DFT results

PtIr₃La₂ (R3̄m) by r2SCAN meta-GGA => energy of formation -0.87 eV per atom
SrBrCl (Pnma) by r²SCAN+rVV10 => energy of formation -2.71 eV per atom
Ru₂NiCsSb₃ (Immm) by r²SCAN+rVV10 => energy of formation -0.18 eV per atom
Cu₂AgI₃ (Imm2) by r²SCAN+rVV10 => energy of formation -0.19 eV per atom